DFT results

- MoAl5 (space group R-3c, rhombohedral): r²SCAN (remark: not checked against measurements) percentage Al s character of the projected density of states at the Fermi level 10 %, PDOS_Al-p(EF)/ΣPDOS(EF) 44 %, percentage Al d character of the projected density of states at the Fermi level 4 %, percentage Mo s character of the projected density of states at the Fermi level 1 %, PDOS_Mo-p(EF)/ΣPDOS(EF) 1 %, percentage Mo d character of the projected density of states at the Fermi level 41 %
- monoclinic P21/c ZrO2 with 3.12% cation-site Sr doping and 1.56% of O sites vacant for charge compensation, clamped to the polar phase's (111) plane at +2% biaxial strain, in its own lowest orientation, one quasi-random Zr31SrO63 cell: HSE06 on r2SCAN+rVV10 geometries (remark: not checked against measurements) highest occupied state relative to that of the polar Pca2_1 film (anion alignment) -0.11 eV, lowest unoccupied level relative to that of the polar Pca21 film, aligned at the anions -0.05 eV
- Y–O bond cleavage by F⁻ in the yttrium silicate cluster model Y(OH)2(H2O)-OSi(OH)3 in aqueous solution, 3 further explicit waters, etchant at 1 mol/L, an alternative to the lowest path found, a path on which the metal first binds the new group: ωB97M-V/SMD//B3LYP-D4 (remark: this method missed its lab check; the metal has fewer neighbors than in many solids, so may react far more easily than its film; the metal may hold too few waters; ωB97M-V's barriers on metals are below measured ones; forms with a further bridge, which can be much lower, were left out) Gibbs energy of activation at 25 °C taken as the largest increase from the reactants or any preceding minimum 44.3 kJ/mol
- low-cristobalite SiO2(101) surface with 4.9 F per 100 Å², etch step (*O)2SiF2 + HF(g) → (*O)SiF3 + *OH (HF breaking the Si-O back bond; once the site has reacted with 1 HF), 1.63 nm² cell: r2SCAN+rVV10 (remark: charges from the smooth valence density) net charge of the gas-derived atoms at the transition state from Bader analysis -0.09 e, Bader charge summed over all atoms from the incoming gas in the adsorbed-product configuration -0.15 e
- HfO2/SiO2/strained-Si0.5Ge0.5(001) stack (Si in-plane lattice parameter), model's only Si atom bonded to two Ge, one O and one Si in the Si0.5Ge0.5 in a stack: PBEsol on HSE06 geometries (remark: atoms' shifts narrowly missed their lab check; one small model of the interface; the alloy is an ordered stand-in; the frozen core made Si's shifts 12% too large in test molecules) initial-state Si 2p binding-energy shift (relative to the mean line inside the Si0.5Ge0.5) 0.67 eV
- cubic Dy2O3, Ca_Dy center, on the 8a site with 6 O neighbours at a mean 2.28 Å: r²SCAN nearest-neighbour distance dNN of Ca (neighbour: O), charge 0 2.30 Å, magnitude of the Ca displacement from its lattice site for defect charge 0 0.08 Å
- Si DB with N_2O backbonding near the Si2N2O/Si(001) interface, 3.5 Å into the amorphous Si2N2O from interface 1, total charge 0, reaction: Si-H + HF → Si-F + H2: HSE (remark: one path at one site in one model; not checked against measurements) activation barrier in the forward direction 1.51 eV
- SrHg (space group Pm-3m), r2SCAN structure: r²SCAN Sharvin conductance per unit area through the (001) plane 0.496 ×10¹⁵ S/m², Sharvin conductance per unit area through the (110) plane 0.557 ×10¹⁵ S/m², Sharvin conductance per unit area through the (111) plane 0.592 ×10¹⁵ S/m²
- aqueous equilibrium [VO2(H2O)4]⁺ + Cl⁻ + H⁺ ⇌ [VOCl(OH)(H2O)3]⁺ + H2O: ωB97M-V/SMD//B3LYP-D4 with 12 explicit outer waters (remark: not checked against measurements, and ωB97M-V/SMD's mean absolute error on binding constants is 1.8 log units) log K value for the reaction at 25 °C -5.2, ΔG° of reaction at 25 °C 29.7 kJ/mol
- Cu (111), bare, tetrakis(tert-butoxo)hafnium adsorbed on a full inhibitor layer of aniline (bound by aniline → C6H6N* + ½ H2; 5.4 per nm²), 1.48 nm² cell: r2SCAN+rVV10 (remark: not checked against measurements) E_ads of the molecule (negative = bound) -0.72 eV
- the reaction C2H6* → 2 CH3* on Si/Ti-terminated C54-TiSi2(131) (axes a < b < c): r2SCAN+rVV10//rev-vdW-DF2 (remark: the same calculation in rev-vdW-DF2 missed its lab check) activation barrier relative to the adsorbed reactant 2.28 eV, ETS relative to the gas-phase reactant 1.63 eV
- one Ru atom on free-standing single-layer h-BN with one missing B atom, under 4% biaxial tensile strain, where it lands: r2SCAN+rVV10 q_Bader(Ru) 1.06 e, Ru magnetic moment (Hirshfeld) 0.86 μB, total spin moment of the cell 1 μB, distance of closest approach between Ru and N atoms 1.92 Å
- the gas-phase reaction BCl3(SMe2) → BCl3 + Me2S: ωB97M-V//PBE0-D3(BJ) (remark: this method missed its lab check) bond dissociation enthalpy (BDE) at 298 K 64.5 kJ/mol, reaction Gibbs free energy at 298 K and 1 bar 16 kJ/mol, reaction Gibbs free energy at 500 K and 1 bar -17 kJ/mol, reaction Gibbs free energy at 700 K and 1 bar -49 kJ/mol
- H2O adsorbed on Si(111), with one H on each top Si atom, coverage 0.87 per nm², intact: r2SCAN+rVV10 net Bader charge of the adsorbate -0.01 e, vacuum energy level shift on adsorption 0.02 eV
- PtSi (space group Pnma, orthorhombic), freestanding 1.08-nm-thick (010)-oriented thin film, 6 atomic layers: r²SCAN optimized spacing between layers 1 and 2, counted from the top surface 1.682 Å, optimized spacing between layers 2 and 3, counted from the top surface 1.809 Å, optimized spacing between layers 3 and 4, counted from the top surface 1.797 Å
- one Rh atom on free-standing monolayer 1H-MoS2 with a 21.8° tilt boundary of pentagons and heptagons, with S-S bonds: RPBE on r2SCAN+rVV10 geometries (remark: not checked against measurements; a trap on the path costs more to leave; assumes that the spin changes freely; leaving the opening costs more) penetration barrier through the sheet from the landing site 0.78 eV
- product complex of the gas-phase silylation Ru(acac)2(CO)2 + SiH4 → Ru(SiH3)(acac)(CO)2 + Hacac, singlet; Hacac: acetylacetone (enol), acac: acetylacetonate: ωB97X-D3(BJ) r(H–O) for the bond made in the reaction 1.00 Å, Mayer bond order (MBO) of the H–O bond created during the reaction 0.88
- a-Ga-Zn-O (cation ratio Ga:Zn = 2:1), Ga atom (bonded to 4 O at 1.81 to 1.88 Å), defect-free, quenched sample 1: r²SCAN (remark: such values missed their lab check; a learned potential made the glass) ⁷¹Ga QCC (C_Q) 11.2 MHz, EFG asymmetry parameter η 0.29
- the aqueous cleavage of the Ge-Ge bond of GeF3-GeH3 (a cluster model of germanium) by OH⁻, 3 further explicit waters, etchant at 1 mol/L, associative path: ωB97M-V/SMD//B3LYP-D4 (remark: this method missed its lab check; the change with temperature is unreliable; ωB97M-V's barriers for Ge and SiGe are far above those from measured etch rates) Gibbs energy of activation at 80 °C taken as the largest increase from the reactants or any preceding minimum 138.8 kJ/mol, log10 of the reaction rate per bond in 1/s from the Eyring equation at 80 °C with 1 M etchant -7.7
- (010) surface of fluorinated β-Ga2O3, 11.6 F atoms/nm², ligand transfer F* + HI → I* + HF, which hands I to a top Ga atom (originally bonded to 3 F and 2 O), 1.37 nm² cell: r2SCAN+rVV10 (remark: this method missed its lab check on barriers; a higher saddle may lie on the way; the saddle covers only a later part of the step; the saddle may be that of another motion; the surface is metastable, as it has a lower form) Ea from the initial state of the path 0.12 eV, energy of the transition state relative to the isolated reactants -0.83 eV
- elementary step CH2CH(CH2)O* + * → CH2CH(CH)O* + H* on Rh(211): RPBE//rev-vdW-DF2 (remark: not checked against measurements) energy of reaction with all species adsorbed separately -0.01 eV
- the aqueous half-reaction [Mn(OH)3(H2O)3] + e⁻ ⇌ [Mn(OH)3(H2O)2]⁻ + H2O: r2SCAN-D4/SMD//B3LYP-D4 with 12 explicit outer waters (remark: the method's mean absolute error on like measurements is 0.30 V) E° vs SHE -0.35 V
- Mo (110), bare, MoCl5 adsorbed on a full inhibitor layer of N,N-dimethylaniline (bound by PhNMe2 → C8H10N* + ½ H2; 2.0 per nm²), less one molecule per cell,, 1.54 nm² cell, gas at 10 Pa: transition-state theory on rev-vdW-DF2//r2SCAN+rVV10 (remark: not checked against measurements; with estimated vibrations) log10 of the equilibrium fractional coverage of the molecular (non-dissociated) precursor state at 400 °C, ignoring its reactions 0.0
- H2O2-induced oxidation in water of the Si–Ge linkage in a SiH(GeH3)2–GeH3 cluster representing SiGe, 3 further explicit waters, etchant at 1 mol/L, one-step oxidation: ωB97M-V/SMD//B3LYP-D4 (remark: this method missed its lab check; ωB97M-V's barriers for Ge and SiGe are far above those from measured etch rates) Gibbs energy of activation at 25 °C taken as the largest increase from the reactants or any preceding minimum 146.0 kJ/mol, log10 of the reaction rate per bond in 1/s from the Eyring equation at 25 °C with 1 M etchant -12.8, log_10 of the per-bond second-order Eyring rate constant (M⁻¹ s⁻¹) at 25 °C in the dilute limit -12.8